Calculated properties

Sc3Ni2Al in P4/mmm by DFT-HSE06 => mean density of states in a window of roughly ±0.2 eV centred on EF 0.451 states/eV per atom, Hill shear modulus 57.70 GPa, modulus of elasticity (Hill average) 145.1 GPa, C13 66.45 GPa, C33 159.5 GPa, C44 60.52 GPa
TaW6Ti in P4/mmm by PET-OMat-S (machine-learned potential) => formation energy -0.08 eV atom⁻¹
TlGa3Al3Sb7 in R3m by DFT-r2SCAN => average volume per atom 30.3 Å^3/atom
rock-salt HgSe in Fm-3m, at 1.5 GPa by optB88-vdW => computed band gap 0.00 eV [measured: HgSe (F-43m) at ambient pressure: band gap = 0.0 eV (zero-gap material)]
LaLi5 in F-43m by DFT-r2SCAN => formation energy 0.07 eV atom⁻¹
Al3Ga3N3P2As in P1 by DFT-r2SCAN => lattice parameter a 6.124 Å, lattice constant b 7.033 Å, cell parameter along the c axis 8.542 Å, density 4.235 g cm⁻³, average nearest-neighbor distance 2.043 Å
Cs2NbI6 in Fm-3m, (110) biaxial strain, ε = -1.2% by DFT-PBEsol (remark: doubtful: a missing or small moment may come from starting with too little spin, or none) => computed band gap 0.00 eV
Sr5PbS6 in P-31m by PET-MAD-S 1.6 (machine-learned potential) => lowest optical-branch frequency at the BZ center (negative for an imaginary mode) 44.78 cm^-1